According to r2SCAN meta-GGA, FePaTcO6 (P-31c) has a mean spins with what they induce (Fe) of 4.6 μB and a mean spins with what they induce (Tc) of 2.62 μB. According to r²SCAN+U+rVV10, RbZn2MnCl8 (P-1) has a mean spins with what they induce (Mn) of 4 μB. At the r2SCAN meta-GGA level, Mn1 Te2 Zn1 (#160) shows a mean spins with what they induce (Mn) of 4.87 μB. At the r2SCAN meta-GGA level, C2 Cr1 Y1 (#194) shows a mean spins with what they induce (Cr) of 1.52 μB.